Relaxed structures from a DFT study of these cases:
- C on O's site with added H near the interface of amorphous SiO2 on amorphous InGaZnO4 (model 2)
- C on O's site near the interface of amorphous SiO2 on amorphous InGaZnO4 (model 2)

They can include metastable forms and reference structures, such as a clean host or a free molecule. Learned potentials proposed many of the starting structures, and made any amorphous part.

A periodic cell (CGa20In20O149Si35Zn20, charge +6), relaxed in r2SCAN:
245
Lattice="11 0 0 0 11 0 0 0 26.7144" pbc="T T T"
O 10.932 2.151 0.099
O 3.498 9.06 0.139
O 7.15 4.055 0.271
Zn 8.745 1.433 0.41
Zn 5.75 0.123 0.471
O 6.887 9.621 0.585
Zn 10.974 4.054 0.812
O 6.92 7.029 0.941
O 9.704 10.832 0.892
Zn 2.587 7.527 1.106
Ga 2.743 10.502 1.157
O 9.743 8.101 1.446
Zn 2.946 2.642 1.55
O 3.971 6.27 1.619
Zn 0.236 0.745 1.719
O 9.516 5.152 1.856
O 1.408 9.392 1.879
O 4.502 10.87 1.856
In 8.42 9.537 2.042
O 8.301 2.346 2.123
In 6.529 3.422 2.166
O 1.488 3.928 2.231
O 2.163 1.016 2.295
Zn 10.616 6.774 2.444
O 4.493 3.235 2.597
In 5.636 6.949 2.581
O 1.486 6.91 2.8
In 2.886 5.346 3.13
O 6.354 8.851 3.343
O 6.933 5.11 3.514
Ga 4.79 9.973 3.466
O 10.851 1.454 3.557
Ga 8.992 1.603 3.619
Ga 8.86 5.139 3.62
Ga 1.629 8.597 3.605
O 8.678 10.753 3.648
O 3.509 8.676 3.739
In 0.596 3.307 4.072
Zn 1.968 0.59 4.207
O 6.53 1.704 4.21
Zn 4.542 2.144 4.203
O 4.52 6.238 4.334
O 9.976 6.419 4.346
O 9.513 3.585 4.442
O 4.041 0.32 4.619
O 0.856 9.995 4.666
O 1.726 4.827 5.016
Zn 9.863 10.32 5.09
Ga 5.805 5.104 5.239
Zn 6.996 8.537 5.224
C 7.015 1.466 5.36
O 4.526 3.68 5.414
Ga 3.72 7.67 5.433
O 8.307 1.518 5.502
O 1.765 7.77 5.503
O 1.952 2.11 5.623
O 5.136 8.977 5.92
O 8.647 9.08 5.942
O 6.612 6.69 6.045
Ga 2.84 3.808 6.137
In 0.206 6.375 6.146
O 6.291 1.205 6.383
O 7.073 4.167 6.356
Ga 1.11 9.44 6.502
In 9.153 3.471 6.561
In 4.523 10.838 6.66
O 10.804 0.171 6.772
O 3.977 6.642 6.97
O 9.49 5.483 7.072
Ga 0.928 1.6 7.201
O 0.045 3.205 7.342
Ga 7.682 5.856 7.318
O 2.665 9.946 7.259
O 10.922 8.328 7.454
Zn 5.546 7.671 7.567
Zn 6.454 2.829 7.683
Ga 9.052 8.709 7.688
O 2.929 4.083 7.9
Zn 9.29 0.666 8.02
O 1.104 6.036 8.148
O 8.318 2.354 8.179
Ga 3.009 5.995 8.397
O 7.977 7.411 8.401
O 4.466 0.606 8.559
O 1.743 1.419 8.813
Zn 3.469 2.446 8.839
O 8.631 10.074 8.807
Zn 0.28 4.434 8.941
O 7.245 5.088 9.006
O 5.4 8.831 8.994
O 5.451 2.994 9.219
Ga 0.697 7.786 9.264
In 3.473 9.71 9.251
O 2.596 7.681 9.504
O 4.301 5.806 9.755
Ga 8.71 6.077 9.839
O 10.088 1.357 9.89
Ga 8.716 2.656 10.017
Ga 5.721 4.645 10.018
O 0.63 9.561 10.019
O 10.231 7.127 10.095
O 9.556 4.338 10.201
Zn 9.873 10.356 10.349
Ga 0.853 1.828 10.39
In 6.893 8.764 10.461
In 5.213 1.263 10.656
O 1.061 3.699 10.692
O 3.519 2.46 10.811
O 3.519 10.564 11.118
O 7.462 2.037 11.182
Ga 3.759 6.989 11.193
O 7.858 6.952 11.21
O 6.097 10.539 11.331
O 8.651 9.574 11.618
Ga 2.726 3.832 11.663
O 5.928 4.625 11.809
In 1.596 10.026 11.817
O 5.36 7.812 11.871
O 0.868 1.013 12.011
Zn 10.597 4.515 11.998
O 3.04 5.576 12.207
In 9.635 7.813 12.335
O 2.756 8.182 12.275
In 7.508 0.209 12.649
O 10.892 6.234 12.67
Zn 7.006 3.276 12.755
In 6.725 6.268 12.879
In 4.363 9.521 12.907
Zn 1.501 6.986 13.257
O 0.332 8.944 13.308
O 6.023 1.797 13.437
O 2.533 3.329 13.397
O 8.177 4.661 13.464
O 10.394 3.389 13.616
O 9.035 0.711 13.797
O 2.43 10.409 13.817
In 0.949 1.965 13.892
O 8.194 7.451 13.872
O 5.7 10.441 14.161
In 3.437 4.936 14.327
O 5.254 6.109 14.397
Si 1.123 9.761 14.525
Si 9.222 4.041 14.588
Si 5.565 0.961 14.786
O 0.153 10.989 14.971
O 2.182 6.433 15.08
Si 9.506 10.953 15.13
O 8.872 9.488 15.226
O 4.096 1.385 15.299
O 8.302 2.967 15.362
Si 8.184 8.047 15.392
O 4.041 8.166 15.535
O 1.609 2.349 15.731
O 9.863 4.996 15.732
Si 5.29 7.127 15.71
O 6.616 8.003 15.807
O 1.437 8.826 15.775
O 6.604 1.146 16.008
Si 2.552 7.699 16.073
Si 3.109 2.283 16.218
O 3.822 3.858 16.177
O 9.182 0.751 16.475
Si 7.993 1.839 16.483
O 9.007 7.269 16.512
O 5.014 6.115 16.928
Si 9.367 5.798 17.075
Si 4.569 4.655 17.459
O 2.624 7.488 17.643
O 8.052 5.09 17.689
O 3.099 1.868 17.758
O 5.822 3.786 17.9
O 7.988 2.445 17.963
O 10.439 5.968 18.259
Si 7.351 3.844 18.441
O 0.704 0.71 18.5
O 3.521 4.81 18.645
Si 1.972 1.69 18.906
Si 2.494 7.896 19.213
O 9.788 9.729 19.336
O 1.35 3.103 19.383
O 2.934 9.416 19.52
O 0.984 7.574 19.641
Si 10.797 10.985 19.645
Si 10.802 6.491 19.759
O 7.434 3.95 20.043
O 2.829 1.004 20.107
Si 3.748 5.418 20.144
O 3.448 6.985 20.116
O 9.886 1.076 20.456
O 5.292 5.353 20.534
O 9.627 7.349 20.505
O 0.221 5.169 20.623
Si 2.476 10.514 20.624
Si 9.228 8.915 20.661
O 0.879 10.421 20.727
Si 1.289 3.95 20.755
O 7.63 8.985 21.014
O 2.748 4.588 21.103
Si 6.464 4.504 21.206
Si 9.347 0.524 21.881
O 0.966 2.881 21.948
O 9.73 9.894 21.943
O 7.728 0.49 22.022
O 5.705 3.284 21.966
O 3.056 10.333 22.118
O 7.28 5.449 22.21
Si 7.175 9.96 22.244
O 5.579 9.912 22.31
O 9.982 1.463 23.048
Si 4.343 10.642 23.004
O 4.656 1.203 23.24
Si 0.374 2.245 23.28
Si 5.131 2.72 23.326
O 9.544 4.859 23.404
Si 8.219 5.819 23.444
O 8.897 7.307 23.363
O 7.694 9.567 23.766
O 3.825 3.517 23.977
O 0.865 6.066 24.12
O 1.218 1.227 24.274
Si 8.871 8.605 24.315
O 6.343 2.917 24.428
O 0.396 3.448 24.399
Si 10.751 4.922 24.435
O 4.108 10.062 24.525
O 3.107 7.54 24.668
O 10.255 9.232 24.822
O 7.472 5.6 24.851
Si 1.95 6.544 25.206
Si 4.027 8.687 25.343
Si 3.402 3.754 25.498
O 5.523 8.087 25.56
O 2.667 5.157 25.79
O 8.238 8.003 25.773
Si 1.182 1.536 25.854
Si 6.27 3.087 26.001
O 10.31 5.093 26.02
O 2.458 2.567 26.257
O 4.73 3.48 26.433
O 1.222 7.303 26.467
Si 6.808 8.201 26.488
O 1.484 0.084 26.569
O 6.732 1.623 26.666
In 8.421 5.77 26.655
In 10.967 9.125 26.707

A periodic cell (CGa20In20O149Si35Zn20, charge +5, net moment 1 μB), relaxed in r2SCAN:
245
Lattice="11 0 0 0 11 0 0 0 26.7144" pbc="T T T"
In 10.963 9.113 -0.002
O 10.915 2.133 0.077
O 3.501 9.059 0.127
O 7.146 4.037 0.254
Zn 8.736 1.413 0.405
Zn 5.753 0.136 0.488
O 6.878 9.619 0.588
Zn 10.958 4.045 0.81
O 6.91 7.025 0.922
O 9.701 10.811 0.891
Zn 2.584 7.531 1.122
Ga 2.732 10.497 1.146
O 9.735 8.08 1.439
Zn 2.909 2.632 1.57
O 3.977 6.288 1.62
Zn 0.207 0.746 1.726
O 4.486 10.884 1.847
O 9.497 5.148 1.853
O 1.415 9.359 1.862
O 8.26 2.321 2.11
In 8.412 9.517 2.052
In 6.508 3.452 2.169
O 1.453 3.929 2.205
O 2.13 0.995 2.281
Zn 10.618 6.763 2.45
O 4.446 3.279 2.612
In 5.644 6.952 2.593
O 1.488 6.893 2.818
In 2.904 5.315 3.117
O 6.353 8.864 3.344
O 6.916 5.138 3.522
Ga 4.785 9.987 3.458
O 10.83 1.453 3.561
Ga 8.967 1.606 3.616
Ga 8.842 5.151 3.624
Ga 1.627 8.591 3.607
O 8.668 10.751 3.646
O 3.505 8.688 3.745
In 0.575 3.32 4.059
Zn 1.954 0.604 4.209
O 6.527 1.687 4.232
Zn 4.54 2.169 4.209
O 9.48 3.58 4.434
O 4.51 6.241 4.35
O 9.966 6.421 4.352
O 4.029 0.337 4.607
O 0.848 9.995 4.662
O 1.704 4.83 5.042
Zn 9.861 10.323 5.08
Zn 6.987 8.549 5.223
Ga 5.799 5.116 5.253
C 7.014 1.447 5.378
Ga 3.714 7.67 5.433
O 8.307 1.498 5.519
O 4.541 3.674 5.463
O 1.762 7.779 5.517
O 1.95 2.097 5.651
O 5.125 8.983 5.935
O 8.638 9.093 5.95
Ga 2.83 3.798 6.139
In 0.221 6.354 6.138
O 6.61 6.704 6.074
O 6.292 1.19 6.407
O 7.083 4.182 6.362
Ga 1.102 9.437 6.499
In 9.157 3.469 6.557
In 4.497 10.857 6.641
O 10.793 0.162 6.784
O 3.966 6.651 6.983
O 9.502 5.477 7.096
Ga 0.927 1.586 7.213
Ga 7.693 5.86 7.328
O 2.651 9.96 7.269
O 0.027 3.18 7.385
O 10.922 8.328 7.474
Zn 5.536 7.682 7.562
Zn 6.439 2.843 7.661
Ga 9.058 8.717 7.686
O 2.909 4.08 7.91
Zn 9.265 0.668 8.004
O 8.303 2.357 8.184
O 1.104 6.046 8.176
Ga 3.008 5.985 8.401
O 8.015 7.408 8.427
O 4.466 0.604 8.562
O 1.74 1.408 8.833
Zn 3.459 2.449 8.84
O 8.617 10.075 8.815
Zn 0.281 4.431 8.94
O 7.248 5.097 9.02
O 5.404 8.818 9.01
O 5.454 2.997 9.213
In 3.477 9.707 9.24
Ga 0.7 7.779 9.266
O 2.606 7.686 9.527
O 4.294 5.793 9.765
Ga 8.724 6.082 9.843
O 10.078 1.357 9.902
Ga 8.71 2.662 10.01
Ga 5.723 4.644 10.018
O 0.625 9.555 10.03
O 10.259 7.11 10.144
O 9.553 4.338 10.219
Zn 9.874 10.362 10.341
Ga 0.84 1.831 10.393
In 6.914 8.768 10.449
In 5.22 1.253 10.616
O 1.062 3.7 10.707
O 3.535 2.465 10.815
O 3.522 10.566 11.111
O 7.459 2.037 11.184
Ga 3.757 7 11.183
O 7.87 6.957 11.218
O 6.096 10.537 11.34
O 8.659 9.58 11.623
Ga 2.733 3.835 11.658
O 5.927 4.63 11.815
In 1.603 10.029 11.814
O 5.366 7.811 11.868
O 0.869 1.015 12.015
Zn 10.602 4.524 11.999
O 3.037 5.584 12.207
In 9.648 7.812 12.331
O 2.766 8.19 12.289
In 7.522 0.225 12.635
Zn 7.002 3.281 12.749
O 10.885 6.225 12.727
In 6.729 6.277 12.873
In 4.385 9.538 12.877
Zn 1.509 6.989 13.248
O 0.338 8.951 13.312
O 2.548 3.332 13.397
O 6.052 1.796 13.461
O 8.171 4.661 13.479
O 10.393 3.384 13.62
O 9.038 0.705 13.81
O 2.436 10.424 13.815
In 0.96 1.969 13.886
O 8.199 7.458 13.874
O 5.701 10.436 14.171
In 3.45 4.947 14.313
O 5.265 6.116 14.403
Si 1.135 9.768 14.522
Si 9.223 4.035 14.59
Si 5.581 0.954 14.796
O 0.163 10.991 14.98
O 2.194 6.436 15.081
Si 9.517 10.95 15.138
O 8.892 9.483 15.25
O 4.112 1.389 15.305
O 8.305 2.962 15.374
Si 8.194 8.046 15.394
O 4.054 8.168 15.555
O 1.62 2.353 15.727
O 9.869 4.982 15.74
Si 5.303 7.131 15.716
O 6.628 8.007 15.819
O 1.453 8.834 15.774
O 6.612 1.131 16.028
Si 2.561 7.701 16.07
Si 3.121 2.292 16.21
O 3.834 3.867 16.171
O 9.194 0.749 16.486
Si 8 1.831 16.491
O 9.012 7.258 16.514
O 5.036 6.117 16.936
Si 9.374 5.79 17.077
Si 4.58 4.657 17.455
O 2.622 7.479 17.641
O 8.061 5.084 17.702
O 3.108 1.883 17.753
O 5.828 3.782 17.901
O 7.993 2.439 17.972
O 10.449 5.965 18.259
Si 7.356 3.837 18.447
O 0.712 0.718 18.485
O 3.529 4.813 18.64
Si 1.978 1.699 18.895
Si 2.497 7.897 19.207
O 9.796 9.732 19.32
O 1.355 3.109 19.377
O 2.939 9.418 19.504
O 0.989 7.579 19.642
Si 10.803 10.991 19.628
Si 10.808 6.493 19.758
O 7.432 3.942 20.05
O 2.837 1.009 20.091
Si 3.755 5.422 20.138
O 3.451 6.988 20.113
O 9.891 1.083 20.434
O 5.301 5.363 20.524
O 9.632 7.355 20.495
O 0.23 5.173 20.623
Si 9.234 8.922 20.649
Si 2.483 10.518 20.609
O 0.887 10.427 20.708
Si 1.296 3.952 20.753
O 7.637 8.991 20.999
O 2.756 4.59 21.097
Si 6.46 4.504 21.209
Si 9.348 0.535 21.86
O 0.974 2.877 21.94
O 9.739 9.908 21.922
O 7.729 0.497 21.991
O 5.68 3.288 21.952
O 3.065 10.334 22.097
O 7.276 5.446 22.214
Si 7.182 9.967 22.232
O 5.586 9.91 22.296
O 9.978 1.477 23.024
Si 4.348 10.636 22.995
O 4.668 1.196 23.227
Si 0.373 2.25 23.275
Si 5.123 2.72 23.32
O 8.882 7.323 23.346
O 9.549 4.879 23.39
Si 8.219 5.83 23.445
O 7.711 9.59 23.749
O 3.809 3.497 23.972
O 0.873 6.062 24.123
O 1.207 1.225 24.263
Si 8.871 8.612 24.315
O 6.341 2.939 24.404
O 0.389 3.453 24.382
Si 10.748 4.928 24.434
O 4.096 10.048 24.502
O 3.113 7.525 24.666
O 10.263 9.222 24.815
O 7.481 5.612 24.851
Si 1.958 6.531 25.215
Si 4.026 8.682 25.338
Si 3.397 3.728 25.5
O 5.53 8.097 25.536
Si 1.171 1.516 25.85
O 2.676 5.14 25.787
O 8.232 8.02 25.761
Si 6.276 3.064 25.986
O 10.299 5.088 26.013
O 2.445 2.55 26.249
O 4.73 3.438 26.42
O 1.476 0.06 26.547
O 1.228 7.29 26.47
Si 6.803 8.205 26.483
O 6.753 1.59 26.597
In 8.412 5.765 26.671

A periodic cell (CGa20In20O149Si35Zn20, charge +6), relaxed in HSE06:
245
Lattice="11 0 0 0 11 0 0 0 26.7144" pbc="T T T"
O 10.97 2.198 0.11
O 3.495 9.101 0.094
O 7.193 4.011 0.237
Zn 8.728 1.452 0.402
Zn 5.743 0.083 0.463
O 6.902 9.595 0.605
Zn 10.976 4.091 0.815
O 6.91 6.998 0.931
O 9.723 10.871 0.861
Zn 2.583 7.578 1.096
Ga 2.75 10.529 1.152
O 9.774 8.157 1.438
Zn 2.961 2.675 1.566
Zn 0.254 0.797 1.696
O 3.943 6.315 1.657
O 9.507 5.168 1.85
O 1.447 9.396 1.869
O 4.502 10.84 1.861
In 8.463 9.585 2.009
O 8.307 2.347 2.128
In 6.555 3.423 2.135
O 2.182 1.038 2.301
O 1.51 3.961 2.258
Zn 10.575 6.802 2.457
O 4.564 3.173 2.562
In 5.634 6.946 2.585
O 1.448 6.949 2.807
In 2.836 5.424 3.158
O 6.322 8.83 3.358
O 10.859 1.481 3.54
O 6.935 5.102 3.499
Ga 4.782 9.964 3.475
Ga 9.003 1.608 3.622
Ga 8.86 5.131 3.618
Ga 1.632 8.62 3.613
O 8.707 10.758 3.63
O 3.497 8.684 3.782
In 0.602 3.317 4.074
Zn 1.973 0.601 4.21
O 6.573 1.667 4.227
Zn 4.595 2.136 4.192
O 4.511 6.24 4.341
O 9.522 3.585 4.443
O 9.962 6.412 4.351
O 4.057 0.32 4.632
O 0.862 10.001 4.675
O 1.721 4.831 5.019
Zn 9.862 10.314 5.099
Ga 5.807 5.099 5.225
Zn 6.989 8.523 5.225
C 7.048 1.439 5.374
O 4.529 3.68 5.394
O 8.335 1.502 5.514
Ga 3.722 7.677 5.457
O 1.757 7.771 5.519
O 1.945 2.125 5.626
O 8.645 9.075 5.938
O 6.604 6.675 6.039
O 5.141 8.978 5.955
Ga 2.849 3.813 6.125
In 0.196 6.392 6.156
O 7.082 4.165 6.342
O 6.323 1.182 6.39
Ga 1.116 9.444 6.513
In 9.155 3.476 6.557
In 4.525 10.837 6.666
O 10.824 0.175 6.777
O 3.973 6.662 6.992
O 9.489 5.48 7.051
Ga 0.931 1.613 7.205
Ga 7.686 5.852 7.305
O 2.671 9.947 7.272
O 0.025 3.196 7.355
O 10.919 8.336 7.458
Zn 5.556 7.671 7.585
Zn 6.467 2.832 7.674
Ga 9.043 8.712 7.685
O 2.936 4.095 7.883
Zn 9.3 0.678 8.02
O 1.092 6.034 8.15
O 8.326 2.369 8.18
Ga 2.993 6.006 8.402
O 7.973 7.406 8.376
O 4.463 0.599 8.559
O 1.727 1.445 8.826
O 8.637 10.085 8.784
Zn 3.447 2.471 8.861
Zn 0.262 4.438 8.951
O 7.225 5.107 8.997
O 5.398 8.81 9.033
O 5.448 3.004 9.199
Ga 0.676 7.791 9.274
In 3.485 9.689 9.254
O 2.571 7.687 9.504
O 4.276 5.805 9.77
Ga 8.682 6.087 9.839
O 10.067 1.357 9.913
Ga 8.703 2.66 10.02
Ga 5.705 4.65 10.01
O 10.205 7.123 10.083
O 0.588 9.548 10.055
O 9.532 4.341 10.209
Zn 9.83 10.341 10.349
Ga 0.825 1.824 10.402
In 6.844 8.756 10.522
In 5.224 1.264 10.604
O 1.052 3.689 10.707
O 3.56 2.48 10.826
O 3.496 10.537 11.111
O 7.439 2.039 11.175
Ga 3.746 6.976 11.217
O 7.834 6.952 11.219
O 6.076 10.562 11.335
O 8.607 9.563 11.626
Ga 2.715 3.816 11.68
O 5.944 4.64 11.797
In 1.581 10.023 11.818
O 5.338 7.813 11.903
O 0.883 1.018 12.023
Zn 10.576 4.519 12.013
O 3.04 5.558 12.222
In 9.608 7.817 12.34
O 2.739 8.174 12.278
In 7.474 0.217 12.662
O 10.869 6.251 12.651
Zn 6.979 3.275 12.752
In 6.718 6.257 12.897
In 4.33 9.529 12.904
Zn 1.473 6.993 13.264
O 0.319 8.944 13.307
O 2.515 3.335 13.415
O 6.045 1.789 13.477
O 8.15 4.639 13.509
O 10.373 3.374 13.623
O 9.005 0.657 13.814
O 2.417 10.396 13.812
In 0.939 1.971 13.901
O 8.179 7.441 13.877
O 5.668 10.437 14.153
In 3.421 4.937 14.339
O 5.243 6.096 14.406
Si 1.111 9.755 14.522
Si 9.206 4.01 14.61
Si 5.564 0.945 14.804
O 0.141 10.979 14.97
O 2.172 6.432 15.076
Si 9.497 10.918 15.144
O 4.103 1.385 15.313
O 8.892 9.445 15.255
O 8.311 2.925 15.391
Si 8.175 8.021 15.402
O 4.036 8.149 15.545
O 1.615 2.325 15.732
O 9.864 4.961 15.745
Si 5.283 7.113 15.717
O 6.607 7.99 15.811
O 1.435 8.82 15.767
O 6.602 1.1 16.027
Si 2.544 7.693 16.069
Si 3.11 2.28 16.224
O 3.813 3.857 16.182
O 9.173 0.708 16.492
Si 7.987 1.795 16.502
O 8.98 7.222 16.515
O 5.017 6.101 16.933
Si 9.369 5.765 17.084
Si 4.574 4.643 17.461
O 2.609 7.471 17.634
O 8.072 5.042 17.708
O 3.103 1.876 17.765
O 5.827 3.771 17.887
O 7.969 2.4 17.98
O 10.444 5.966 18.256
Si 7.348 3.807 18.445
O 0.715 0.722 18.499
O 3.539 4.801 18.655
Si 1.982 1.693 18.912
Si 2.5 7.888 19.2
O 9.799 9.742 19.318
O 1.367 3.101 19.402
O 2.933 9.411 19.487
O 1.001 7.556 19.644
Si 10.81 10.991 19.636
Si 10.807 6.489 19.753
O 7.42 3.922 20.043
O 2.841 0.992 20.1
Si 3.758 5.427 20.145
O 3.473 6.994 20.096
O 9.907 1.081 20.451
O 5.296 5.356 20.548
O 9.639 7.363 20.486
O 0.214 5.167 20.618
Si 9.242 8.927 20.638
Si 2.485 10.499 20.6
O 0.89 10.414 20.709
Si 1.293 3.964 20.76
O 7.647 8.999 20.987
O 2.743 4.619 21.103
Si 6.468 4.5 21.204
Si 9.368 0.527 21.872
O 9.742 9.899 21.923
O 7.753 0.496 22.015
O 0.976 2.91 21.966
O 5.715 3.288 21.972
O 3.072 10.298 22.086
O 7.302 5.447 22.187
Si 7.198 9.968 22.221
O 5.604 9.932 22.27
O 10.006 1.461 23.039
Si 4.356 10.636 22.962
O 4.629 1.203 23.191
Si 0.382 2.261 23.287
Si 5.13 2.706 23.314
O 9.552 4.869 23.404
Si 8.222 5.817 23.43
O 8.896 7.303 23.364
O 7.699 9.563 23.744
O 3.842 3.516 23.972
O 0.878 6.067 24.112
O 1.232 1.257 24.283
Si 8.861 8.599 24.312
O 6.342 2.856 24.42
O 0.381 3.456 24.413
Si 10.756 4.938 24.435
O 4.143 10.059 24.484
O 3.122 7.554 24.637
O 7.462 5.587 24.824
O 10.236 9.23 24.827
Si 1.968 6.562 25.183
Si 4.035 8.7 25.316
Si 3.428 3.781 25.487
O 5.522 8.097 25.574
O 2.695 5.184 25.765
O 8.225 7.99 25.764
Si 1.205 1.584 25.858
Si 6.273 3.063 25.986
O 10.308 5.128 26.013
O 2.488 2.603 26.255
O 4.759 3.524 26.413
O 1.244 7.332 26.435
Si 6.808 8.183 26.498
O 1.493 0.13 26.575
In 8.403 5.75 26.62
O 6.706 1.608 26.677
In 10.983 9.143 26.686

A periodic cell (CGa20In20O149Si35Zn20, charge +4), relaxed in HSE06:
245
Lattice="11 0 0 0 11 0 0 0 26.7144" pbc="T T T"
O 6.734 1.544 0.069
O 3.432 9.037 0.121
Zn 8.923 1.255 0.289
O 7.054 3.957 0.344
Zn 5.676 0.076 0.531
O 6.871 9.62 0.602
Zn 10.518 3.835 0.694
O 9.668 10.555 0.738
O 6.859 7.051 0.871
Zn 2.638 7.49 1.14
Ga 2.638 10.508 1.133
O 9.773 8.021 1.532
Zn 2.166 2.698 1.663
O 4.041 6.289 1.686
O 9.259 5.209 1.78
O 4.375 10.871 1.838
O 1.354 9.345 1.912
O 8.722 2.209 2.033
O 0.887 4.168 2.007
In 8.4 9.449 2.085
Zn 0.075 10.975 2.081
O 1.797 0.893 2.246
In 6.746 2.925 2.234
Zn 10.773 6.561 2.243
In 5.704 6.976 2.619
O 1.593 6.923 2.856
O 3.15 3.341 3.192
In 2.991 5.381 3.232
O 6.461 8.871 3.298
O 9.501 10.79 3.363
Ga 4.875 10.158 3.523
Ga 8.741 5.227 3.556
Ga 9.354 1.698 3.672
O 6.939 5.51 3.652
Ga 1.72 8.642 3.651
O 3.591 8.812 3.78
Zn 4.726 2.461 3.869
In 0.362 3.916 3.978
O 10.331 5.971 4.242
O 6.761 0.237 4.278
Zn 1.96 0.939 4.253
O 0.128 1.881 4.255
O 9.206 3.59 4.364
O 4.533 6.354 4.427
O 4.059 0.597 4.458
O 0.995 10.073 4.711
O 1.771 4.84 5.222
Zn 6.973 8.689 5.248
Zn 10.007 10.396 5.172
C 7.101 0.91 5.272
Ga 5.89 5.257 5.271
O 8.318 1.38 5.355
O 4.743 3.739 5.466
O 1.812 7.819 5.524
Ga 3.788 7.811 5.458
O 8.717 9.15 5.896
O 5.133 9.186 5.93
O 2.453 1.904 6.108
Ga 3.005 3.728 6.117
O 6.306 1.178 6.25
In 0.39 6.342 6.21
O 6.656 6.848 6.176
O 7.183 4.327 6.374
In 4.312 0.156 6.499
In 9.192 3.502 6.486
Ga 1.187 9.476 6.516
O 10.898 0.182 6.87
O 9.598 5.514 7.002
O 3.983 6.848 7.041
Ga 1.026 1.625 7.271
Ga 7.794 5.929 7.34
O 2.726 9.981 7.295
Zn 6.447 2.838 7.427
O 0.038 3.176 7.382
O 0.006 8.358 7.485
Zn 5.587 7.83 7.552
Ga 9.147 8.783 7.647
O 3.029 4.164 7.882
Zn 9.356 0.745 8.018
O 8.332 2.4 8.107
O 1.17 6.077 8.247
Ga 3.082 6.027 8.396
O 8.205 7.441 8.432
O 4.503 0.678 8.516
O 8.676 10.137 8.757
O 1.748 1.49 8.947
Zn 3.463 2.532 8.863
Zn 0.325 4.436 8.932
O 7.329 5.194 9.041
O 5.57 3.071 9.066
O 5.497 8.849 9.072
In 3.609 9.762 9.207
Ga 0.752 7.824 9.307
O 2.656 7.761 9.567
O 4.343 5.844 9.775
O 10.039 1.417 9.942
Ga 8.691 2.749 9.935
Ga 8.792 6.156 9.866
Ga 5.776 4.684 9.956
O 0.589 9.587 10.064
O 9.598 4.375 10.209
O 10.353 7.115 10.229
Zn 9.845 10.385 10.333
In 5.385 1.355 10.439
Ga 0.784 1.872 10.444
In 6.926 8.798 10.531
O 1.102 3.723 10.749
O 3.757 2.603 10.81
O 7.453 2.107 11.13
O 3.518 10.567 11.084
Ga 3.774 7.043 11.182
O 7.914 7.004 11.248
O 6.109 10.632 11.3
O 8.644 9.612 11.638
Ga 2.794 3.849 11.659
O 5.992 4.695 11.763
In 1.622 10.054 11.787
O 5.384 7.864 11.893
O 0.886 1.042 12.046
Zn 10.637 4.566 12.015
O 3.073 5.607 12.208
O 2.785 8.212 12.313
In 9.667 7.847 12.362
In 7.503 0.273 12.637
Zn 6.982 3.328 12.721
O 10.873 6.248 12.801
In 4.378 9.609 12.828
In 6.741 6.308 12.877
Zn 1.525 7.008 13.234
O 0.344 8.996 13.286
O 2.563 3.362 13.396
O 6.13 1.832 13.513
O 10.375 3.391 13.63
O 8.14 4.665 13.55
O 9.011 0.637 13.846
O 2.442 10.45 13.8
In 0.966 2.01 13.887
O 8.199 7.481 13.891
O 5.696 10.468 14.132
In 3.46 4.976 14.306
O 5.268 6.146 14.407
Si 1.145 9.792 14.499
Si 9.209 4.019 14.619
Si 5.606 0.965 14.799
O 0.171 0.001 14.986
O 2.203 6.441 15.075
Si 9.532 10.912 15.167
O 4.139 1.41 15.296
O 8.97 9.425 15.326
O 8.329 2.925 15.416
Si 8.185 8.032 15.42
O 4.046 8.171 15.608
O 1.645 2.371 15.713
Si 5.301 7.149 15.727
O 1.456 8.84 15.739
O 9.856 4.949 15.782
O 6.61 8.05 15.812
O 6.619 1.085 16.05
Si 2.545 7.702 16.067
Si 3.143 2.31 16.194
O 3.86 3.877 16.15
O 9.197 0.709 16.512
Si 8.004 1.787 16.512
O 8.908 7.18 16.552
O 5.068 6.117 16.94
Si 9.365 5.747 17.118
Si 4.601 4.656 17.441
O 2.545 7.458 17.634
O 3.11 1.889 17.731
O 8.128 5.002 17.837
O 5.843 3.778 17.884
O 7.965 2.366 18.001
O 10.485 6.006 18.237
O 0.702 0.717 18.436
Si 7.345 3.76 18.499
O 3.521 4.797 18.599
Si 1.964 1.696 18.855
Si 2.494 7.871 19.2
O 1.334 3.101 19.337
O 9.779 9.732 19.254
O 2.919 9.4 19.463
Si 10.783 10.989 19.57
O 1.023 7.52 19.721
Si 10.796 6.486 19.759
O 2.818 0.993 20.043
O 7.343 3.788 20.104
Si 3.722 5.398 20.102
O 3.512 6.98 20.051
O 9.867 1.084 20.36
O 9.615 7.374 20.45
O 5.244 5.245 20.516
O 0.143 5.129 20.597
Si 9.204 8.937 20.585
O 0.863 10.419 20.645
Si 2.458 10.506 20.557
Si 1.238 3.934 20.717
O 7.607 9.009 20.93
O 2.675 4.623 21.046
Si 6.386 4.409 21.245
Si 9.311 0.547 21.784
O 9.706 9.925 21.843
O 7.691 0.506 21.896
O 0.95 2.843 21.886
O 3.042 10.305 22.034
O 5.621 3.257 22.082
O 7.199 5.418 22.168
Si 7.155 9.98 22.17
O 5.563 9.891 22.269
O 9.934 1.48 22.949
Si 4.302 10.579 22.969
O 4.62 1.126 23.249
Si 0.328 2.248 23.231
O 9.466 4.925 23.338
O 8.712 7.328 23.265
Si 5.057 2.646 23.428
Si 8.109 5.825 23.411
O 7.712 9.645 23.684
O 3.735 3.388 24.079
O 1.16 1.222 24.204
O 0.799 6.041 24.19
Si 8.803 8.594 24.246
O 0.305 3.473 24.288
Si 10.638 4.92 24.409
O 3.986 9.958 24.439
O 6.251 2.806 24.542
O 3.07 7.431 24.73
O 10.252 9.087 24.696
O 7.348 5.605 24.798
Si 1.913 6.439 25.277
Si 3.955 8.64 25.341
O 5.49 8.149 25.525
Si 3.3 3.614 25.606
O 8.18 8.052 25.708
Si 1.057 1.396 25.808
O 2.631 5.062 25.838
O 10.095 5.049 25.948
Si 6.173 2.969 26.124
O 2.257 2.495 26.296
O 10.709 2.021 26.526
O 4.615 3.289 26.532
O 1.2 7.203 26.544
Si 6.77 8.236 26.462
O 1.429 10.951 26.456
In 8.201 5.683 26.639
In 10.852 8.938 26.612
